We ran DFT-r2SCAN on CuAgBr2 in P-4m2 (remark: doubtful: it includes the strain energy of another functional's geometry) and found that its ΔH_mix relative to AgBr (F-43m) and CuBr (F-43m) is 4.435 meV per atom.